rev-vdW-DF2//r2SCAN+rVV10 run on monolayer H-terminated Ge(110) (one H per top Ge atom) after adsorbing 0.7 HCl molecules per nm², reaction HCl(g) → HCl(surface, split or whole), 1.36 nm² cell (remark: r2SCAN+rVV10 missed its lab check on metals; a rebuilt layer, which a real surface needn't reach) finished: cumulative average reaction energy up to this coverage, starting from zero = -0.15 eV
HSE06//r2SCAN+rVV10 run on rearranged form of amorphous Si3N4 with NH2 and NH, after adsorbing 5.2 HF per nm², reaction HF(g) → HF(surface, split or whole), 1.16 nm² cell (remark: not checked against measurements; a rebuilt layer, which a real surface needn't reach; its edge-sharing tetrahedra may be unusually reactive; one patch of a glass that a learned potential made; the starting surface has a lower form) finished: mean ΔE_rxn from 3.4 nm⁻² up to this coverage = -1.11 eV
rev-vdW-DF2//r2SCAN+rVV10 run on GaN(0001) having three Ga–NH₂ and one Ga–NH₃ per four top-layer Ga atoms, with 5.7 Ga–NH₂ per nm² then converted to Ga–Br, reaction NH2(surface) + 1/2 Br2(g) → Br(surface) + 1/2 N2(g) + H2(g), 1.05 nm² cell (remark: not checked against measurements; a rebuilt layer, which a real surface needn't reach; the polar slab has an unscreened field) finished: cumulative average reaction energy up to this coverage, starting from zero = -0.51 eV
r2SCAN+rVV10 run on initially bare W(100), after adsorbing 2.5 F per nm², reaction 1/2 F2(g) → F(surface), 0.80 nm² cell (remark: this method missed its lab check; r2SCAN+rVV10's magnetism here may be an artefact) finished: cumulative average reaction energy up to this coverage, starting from zero = -4.78 eV, mean ΔE_rxn from 1.2 nm⁻² up to this coverage = -4.86 eV
r2SCAN+rVV10 run on initially bare Au(111), after adsorbing 4.6 F per nm², reaction 1/2 F2(g) → F(surface), 0.87 nm² cell (remark: this method missed its lab check) finished: cumulative average reaction energy up to this coverage, starting from zero = -1.96 eV, mean ΔE_rxn from 3.4 nm⁻² up to this coverage = -1.89 eV
RPBE//r2SCAN+rVV10 run on Ir(111) carrying 0.25 ML fcc-site O in a (2×2) overlayer, with 15.7 F atoms per nm² adsorbed, reaction F(g) → F(surface), 1.02 nm² cell (remark: r2SCAN+rVV10 missed its lab check; a rebuilt layer, which a real surface needn't reach) finished: cumulative average reaction energy up to this coverage, starting from zero = -2.73 eV
RPBE//r2SCAN+rVV10 run on AlN(0001) (0.75 ML NH₂ and 0.25 ML NH₃ filling the Al top sites) + 8.0 HCl adsorbed per nm², reaction HCl(g) → HCl(surface, split or whole), 1.00 nm² cell (remark: not checked against measurements; the polar slab has an unscreened field) finished: cumulative average reaction energy up to this coverage, starting from zero = -1.01 eV, mean ΔE_rxn from 6.0 nm⁻² up to this coverage = -1.12 eV
HSE06//r2SCAN+rVV10 run on 4H-SiC(11-20) with 7.5 Br per nm² adsorbed onto the initially bare surface, reaction HBr(g) → Br(surface) + 1/2 H2(g), 1.07 nm² cell (remark: r2SCAN+rVV10 missed its lab check on metals) finished: cumulative average reaction energy up to this coverage, starting from zero = -0.97 eV
rev-vdW-DF2//r2SCAN+rVV10 run on Cl-adsorbed Rh(111) (θ = 8.0 Cl/nm², initially adsorbate-free surface), reaction 1/2 Cl2(g) → Cl(surface), 0.75 nm² cell (remark: r2SCAN+rVV10 missed its lab check; r2SCAN+rVV10's magnetism here may be an artefact) finished: cumulative average reaction energy up to this coverage, starting from zero = -1.78 eV, mean ΔE_rxn from 5.4 nm⁻² up to this coverage = -1.14 eV
RPBE//r2SCAN+rVV10 run on initially clean α-Al₂O₃(1-102) slab in which 8.2 oxygen atoms per nm² have each been exchanged for 2 F, reaction O(surface) + 2 HF(g) → 2 F(surface) + H2O(g), 1.22 nm² cell (remark: not checked against measurements; a rebuilt layer, which a real surface needn't reach) finished: cumulative average reaction energy up to this coverage, starting from zero = -1.80 eV, mean ΔE_rxn from 6.6 nm⁻² up to this coverage = -1.74 eV
r2SCAN+rVV10 run on tetragonal SrTiO₃(001) with a SrO top layer, originally bare, after O-to-Br substitution of 0.8 O per nm² at 2 Br per replaced O, reaction O(surface) + 2 HBr(g) → 2 Br(surface) + H2O(g), 1.21 nm² cell (remark: not checked against measurements) finished: cumulative average reaction energy up to this coverage, starting from zero = -3.92 eV
HSE06//r2SCAN+rVV10 run on bare buckled-dimer Si(100), p(2×2) cell, following HBr adsorption to 6.8 × 10¹⁴ molecules cm⁻², reaction HBr(g) → HBr(surface, split or whole), 1.18 nm² cell (remark: r2SCAN+rVV10 missed its lab check on metals; a rebuilt layer, which a real surface needn't reach) finished: cumulative average reaction energy up to this coverage, starting from zero = -1.72 eV, mean ΔE_rxn from 5.1 nm⁻² up to this coverage = -0.48 eV
rev-vdW-DF2//r2SCAN+rVV10 run on initially bare (110)-oriented rutile TiO₂ after replacement of 5.2 × 10¹⁴ O atoms/cm² with 2 Br per atom removed, reaction O(surface) + Br2(g) → 2 Br(surface) + 1/2 O2(g), 1.15 nm² cell (remark: not checked against measurements; a rebuilt layer, which a real surface needn't reach; sensitive to the slab's thickness) finished: cumulative average reaction energy up to this coverage, starting from zero = 1.08 eV
r2SCAN+rVV10 run on initially bare (110)-oriented GaAs after a surface uptake of 6.7 × 10¹⁴ HCl/cm², reaction HCl(g) → HCl(surface, split or whole), 1.35 nm² cell (remark: this method missed its lab check on metals; a rebuilt layer, which a real surface needn't reach) finished: cumulative average reaction energy up to this coverage, starting from zero = -1.09 eV, mean ΔE_rxn from 4.4 nm⁻² up to this coverage = -0.26 eV
HSE06//r2SCAN+rVV10 run on reconstructed α-cristobalite SiO₂(101) bearing NH₂, after adsorption of 3.7 HCl/nm², reaction HCl(g) → HCl(surface, split or whole), 1.63 nm² cell (remark: not checked against measurements; the surface is metastable, as it has a lower form) finished: cumulative average reaction energy up to this coverage, starting from zero = -0.81 eV, mean ΔE_rxn from 2.5 nm⁻² up to this coverage = -0.77 eV
r2SCAN+rVV10 run on rearranged form of bare C54-TiSi₂(001), after adsorbing 30.6 F per nm², reaction HF(g) → F(surface) + 1/2 H2(g), 1.57 nm² cell (remark: not checked against measurements; a rebuilt layer, which a real surface needn't reach) finished: cumulative average reaction energy up to this coverage, starting from zero = -1.44 eV
rev-vdW-DF2//r2SCAN+rVV10 run on clean hexagonal La₂O₃(0001) surface after substitution of 5.8 O nm⁻² by 2 Br each, reaction O(surface) + Br2(g) → 2 Br(surface) + 1/2 O2(g), 1.20 nm² cell (remark: not checked against measurements; a rebuilt layer, which a real surface needn't reach) finished: cumulative average reaction energy up to this coverage, starting from zero = -1.15 eV
RPBE//r2SCAN+rVV10 run on diamond(111), with one H on each top C atom, after adsorbing 9.1 O per nm², reaction O(g) → O(surface), 0.88 nm² cell (remark: r2SCAN+rVV10 missed its lab check on metals) finished: cumulative average reaction energy up to this coverage, starting from zero = -4.24 eV
RPBE//r2SCAN+rVV10 run on initially bare cubic TaN(100), after adsorbing 10.4 F per nm², reaction F(g) → F(surface), 0.77 nm² cell (remark: not checked against measurements; r2SCAN+rVV10's magnetism here may be an artefact; the starting surface has a lower form) finished: cumulative average reaction energy up to this coverage, starting from zero = -5.08 eV
HSE06//r2SCAN+rVV10 run on initially clean monoclinic WO₃(001) with 2.8 HCl per nm² adsorbed, reaction HCl(g) → HCl(surface, split or whole), 1.08 nm² cell (remark: not checked against measurements) finished: cumulative average reaction energy up to this coverage, starting from zero = -0.45 eV, mean ΔE_rxn from 1.8 nm⁻² up to this coverage = -0.47 eV
rev-vdW-DF2//r2SCAN+rVV10 run on initially bare Pd(111), after adsorbing 7.6 Cl per nm², reaction HCl(g) → Cl(surface) + 1/2 H2(g), 0.79 nm² cell (remark: r2SCAN+rVV10 missed its lab check; its electronic state is in doubt; r2SCAN+rVV10's magnetism here may be an artefact) finished: cumulative average reaction energy up to this coverage, starting from zero = -0.60 eV